## Mo dissolved interstitially in low-k organosilicate glass (SiCOH) with two CH3 groups for every three Si, lowest-energy site per supercell, averaged over supercells
DD-PBE0 on r2SCAN geometries results
remark: not checked against measurements; the glass is a bond-switching model
double donor level (2+/+) above Ev: 4.47 eV
donor level (+/0) above Ev: 6.01 eV

## zincblende GaP, O atom occupying a P lattice site
r2SCAN with HSE06 band edges results
remark: this method missed its lab check
donor level (+/0) above Ev: 1.29 eV
donor level (+/0) below Ec: 0.97 eV
acceptor level (0/-) above Ev: 1.62 eV
acceptor level (0/-) below Ec: 0.64 eV
measured: GaP (F-43m): defect level above the valence band = 1.452 eV (for O, deep donor, 0/+ transition, O on P site); GaP (zincblende, F-43m): defect level below the conduction band = 0.896 eV (for O, donor)

## zincblende InSb in F-43m, cubic, P atom occupying an In lattice site
r2SCAN+rVV10 with HSE06 band edges results
remark: an unsure finite-size correction; a charge may not be stable; a lower state may be missing; spin-orbit coupling matters here, and is left out; this method missed its lab check
double donor level (2+/+) above Ev: 0.10 eV
double donor level (2+/+) below Ec: 0.26 eV

## Cr on Mo's site beside a vacancy of Te in free-standing monolayer 2H-MoTe2
HSE06 results
remark: such values missed their lab check
double acceptor level (-/2-) above Ev: 1.40 eV
double acceptor level (-/2-) below Ec: 0.17 eV
(-1/-2) charge transition level relative to the vacuum level: -3.82 eV

## c-BP, Mo interstitial
r2SCAN with HSE06 band edges results
remark: a lower state may be missing; less sure for a partly filled d or f shell
donor level (+/0) above Ev: 0.76 eV
donor level (+/0) below Ec: 1.20 eV

## CO on Se's site in free-standing monolayer InSe
HSE06 results
remark: a charge is only barely stable; such values missed their lab check
double donor level (2+/+) above Ev: 0.03 eV
double donor level (2+/+) below Ec: 2.24 eV
(+2/+1) charge transition level relative to the vacuum level: -6.40 eV

## monoclinic HfO2 in P21/c, Cd on Hf's site, net spin 2 μB at charge +2 and 1 μB at charge +1
HSE06 results
remark: the same atoms are lower as another defect; the host itself traps this carrier about as well
double donor level (2+/+) above Ev: 0.23 eV
double donor level (2+/+) below Ec: 5.49 eV

## bixbyite In2O3 in Ia-3, cubic, Bi atom occupying an In lattice site, indium site having 6 oxygen neighbours, mean distance 2.19 Å, excess of spin-up over spin-down worth 1 μB at charge +1 and 0 μB at charge 0
DD-r2SCAN results
donor level (+/0) above Ev: 2.21 eV
donor level (+/0) below Ec: 1.31 eV

## t-Te, B interstitial
HSE06 results
remark: an unsure finite-size correction; a lower state may be missing; spin-orbit coupling matters here, and is left out; a charge may not be stable; this method missed its lab check
donor level (+/0) above Ev: 0.27 eV
donor level (+/0) below Ec: 0.45 eV
acceptor level (0/-) above Ev: 0.42 eV
acceptor level (0/-) below Ec: 0.31 eV

## ScAl7N8 in Cm, interstitial Cr, an ordered alloy
HSE06 results
remark: a lower state may be missing; not converged with the cell's size; less sure for a partly filled d or f shell; the host's gap may be too narrow; this method missed its lab check
acceptor level (0/-) above Ev: 4.61 eV
acceptor level (0/-) below Ec: 0.77 eV

## P on S's site in free-standing monolayer 1T-SnS2
HSE06 results
remark: one charge is never the lowest in HSE06 (negative U); such values missed their lab check
donor level (+/0) above Ev: 1.35 eV
donor level (+/0) below Ec: 1.17 eV
(+1/0) charge transition level relative to the vacuum level: -6.09 eV
acceptor level (0/-) above Ev: 1.33 eV
acceptor level (0/-) below Ec: 1.19 eV
(0/-1) charge transition level relative to the vacuum level: -6.11 eV

## cubic diamond (C), substitutional Ir, most favourable atomic arrangement for each defect charge
HSE06 results
acceptor level (0/-) above Ev: 4.32 eV
pressure derivative of the (0/-1) level position above the valence-band maximum: 3 meV/GPa
pressure coefficient of EC − ε(0/-1): 3 meV/GPa